Computed values

| compound | system | method | remark | Fermi level, counted upwards from the conduction band minimum, at which the ion takes two electrons and parts into a neutral O vacancy and a distant ion (charge +1) [eV] |
|---|---|---|---|---|
| Cl_O in low-density a-InGaZnO<sub>4</sub> (4.75 g/cm³) | first shell of the O site before the defect is introduced: Ga at 1.83 Å, Zn at 2.00 Å, In at 2.06 Å | HISS | a learned potential made the glass; not checked against measurements; one site in one model | -0.17 |